Computed values

r2SCAN+rVV10//rev-vdW-DF2 run on the reaction MoH2Cp2* → MoH2(cyclo[CCHCHCHCH])(Cp)* + H* on Si-terminated hexagonal MoSi2(10-11) (remark: the same calculation in rev-vdW-DF2 missed its lab check) finished: reaction barrier measured from the adsorbed reactant = 0.79 eV, apparent activation energy relative to the gas-phase reactant = -0.54 eV
rev-vdW-DF2 run on IrHF5 on Ir(111) (remark: some starts fell apart, so it may be short-lived) finished: net Bader charge of the adsorbate = -0.93 e, work function shift on adsorption at 1 adsorbate per 1.03 nm² = 1.59 eV, highest-frequency harmonic mode of the adsorbate = 1620 cm-1
HISS + transition-state theory with r2SCAN prefactors run on interstitial H in amorphous In-Zn oxide (In:Zn = 1:2), mean over samples (remark: a learned potential made the glass; the activation energy is too high, to judge by measurements) finished: log₁₀(D / cm² s⁻¹) in charge state +1 at 100 °C = -18.7, log₁₀(D / cm² s⁻¹) in charge state +1 at 200 °C = -14.9, log₁₀(D / cm² s⁻¹) in charge state +1 at 300 °C = -12.5, log₁₀(D / cm² s⁻¹) in charge state +1 at 400 °C = -10.7
ωB97M-V/SMD//B3LYP-D4 run on cleavage of the Ge–O bond by H2O2 (O–O bond retained) in water for the Ge(OH)F2-OGe(OH)3 cluster model of GeO2, explicit solvation by 3 further H2O, 1 mol dm⁻³ etchant, by an associative mechanism (remark: this method missed its lab check; the change with temperature is unreliable) finished: effective activation Gibbs energy at 80 °C (maximum rise above the lowest preceding minimum, reactants included) = 40.9 kJ mol⁻¹, per-bond log10 TST rate (rate in s⁻¹) for 1 M etchant at T = 80 °C = 6.8
ωB97X-D3(BJ) run on gaseous OsH2⁻, quartet, anion of: osmium dihydride finished: zero-point vibrational energy = 0.225 eV
HSE06-D3(BJ)//r2SCAN+rVV10 run on clean Si(001)-2x1, reaction P2(g) → P2* (adsorption of a growth species), lateral cell area of 2.36 nm² (remark: not checked against measurements) finished: reaction energy for adsorption (negative if exothermic) = -3.89 eV
CCSD(T)//ωB97X-D3(BJ) run on the gas-phase dissociative electron attachment e⁻ + MgH(iPr) → Mg(iPr)⁻ + H (remark: not checked against measurements) finished: reaction threshold energy from thermochemistry at 0 K = 1.93 eV
r2SCAN-D4//PBE0-D3(BJ) run on the gas-phase reaction [AlMe2(NEt2)]2 → 2 AlMe2(NEt2) (remark: not checked against measurements) finished: dissociation enthalpy at 298 K = 229.4 kJ mol⁻¹
rev-vdW-DF2//r2SCAN+rVV10 run on SiH4-adsorbed hydroxylated bixbyite Y2O3 (111) surface, 3.1 bridging OH groups/nm², adsorbed as the whole molecule, 0.52 per square nanometre (remark: not checked against measurements) finished: Ead (negative values indicate attraction to the surface) = -0.64 eV
r2SCAN run on InGaZnO4 (amorphous, quench rate = 3 K/ps), O atom (bonded to 2 In, 1 Ga and 1 Zn; 3.43 Å from the defect) at an O vacancy holding two H (charge 0; as two H on metals; the missing O was bonded to 1 In, 1 Ga and 1 Zn; nearest metals Zn at 2.1 Å, In at 2.1 Å, Zn at 2.7 Å, Ga at 3.0 Å and Ga at 3.1 Å) (remark: such values missed their lab check; a learned potential made the glass) finished: NQCC C_Q for ¹⁷O = 2.18 MHz, asymmetry parameter η of the electric field gradient tensor = 0.60
ωB97X-D3(BJ) run on gaseous AuMe(CNMe)⁺, doublet, cation of: methyl(methyl isocyanide)gold finished: minimum Au–C distance between central atom and ligand = 2.041 angstrom, longest centre–ligand distance r_max(Au–C) = 2.130 angstrom, ∠C–Au–C = 180 deg
rev-vdW-DF2 run on CHCHCHCHCCCHCH adsorbed on Si-terminated IrSi(011) (axes b < a < c) (remark: this method missed its lab check) finished: formation energy ΔEf with respect to gaseous CH4 and H2 = 9.21 eV
LDA run on Ta/N co-substituted polar orthorhombic ZrO2, Ta at 6.25% of the cation sublattice and N at 3.12% of the anion sublattice, σ = 0, Zr30Ta2O62N2 SQS (one configuration), monodomain, direction 1 = longest axis, direction 3 = +P defined from the fluorite structure (remark: not checked against measurements) finished: second-order elastic constant C44 = 87 GPa, second-order elastic constant C55 = 93 GPa, second-order elastic constant C66 = 130 GPa
r2SCAN on HSE06 geometries run on α-quartz silica, Cu interstitial defect (Cu_{i}), charge 0, spin 1/2, about C2 symmetry, nucleus: Si with 4 O at 1.64 to 1.71 Å and 1 Cu at 2.33 Å, 2.33 Å from the atom with the most spin (remark: this charge is never the stable one; the isotropic part lacks core polarization) finished: isotropic hyperfine interaction with the ²⁹Si nucleus = -213 MHz, axial spin-dipolar term b of the ²⁹Si A-tensor (A∥ = a_iso + 2b) = -16.5 MHz
a collision-limit estimate on ωB97M-V//PBE0-D3(BJ) run on gas-phase reaction La(SiH3)3 → La(SiH3)2 + SiH3 (remark: not checked against measurements) finished: upper-limit estimate of log10(k∞ / s⁻¹) at T = 200 °C = -8.0, upper-limit estimate of log10(k∞ / s⁻¹) at T = 300 °C = -3.6, upper-limit estimate of log10(k∞ / s⁻¹) at T = 400 °C = -0.5
r2SCAN run on t-phase HfO2 (space group P42/nmc) with 6.25 cation% La and 6.25 cation% Ta, in-plane cell vectors of the polar phase's (001) plane scaled by -2% biaxial strain, own orientation of lowest energy, one special quasi-random Hf28La2Ta2O64 cell (remark: the same calculation in r2SCAN+rVV10 missed its lab check; the tetragonal cell is distorted, and is tetragonal only on average) finished: mean strain-clamped static permittivity, electronic plus ionic = 26.9, static relative permittivity perpendicular to the film (constant strain, fourfold axis normal to the film) = 18.3, minimum principal static dielectric constant (clamped, constant strain) = 18.2, intermediate principal clamped static permittivity ε^S = 30.9, highest principal static relative permittivity at constant strain = 31.6